Calculated properties

Crystal & System & Method & Remark & ¹⁷O quadrupolar coupling constant C_Q [MHz] & EFG asymmetry parameter η \\
\hline
amorphous InGaZnO4 & O atom (bonded to 1 In, 1 Ga and 2 Zn; to 1 In, 1 Ga and 1 Zn without the defect; 2.52 Å from the defect) at an O vacancy holding one H (charge +1; as H on metal; the missing O was bonded to 3 In and 1 Zn; nearest metals Zn at 2.1 Å, In at 2.1 Å, In at 2.6 Å, In at 2.8 Å and Ga at 3.0 Å) & r2SCAN & such values missed their lab check; a learned potential made the glass; the structure isn't a minimum in HSE06 & 2.78 & 0.29 \\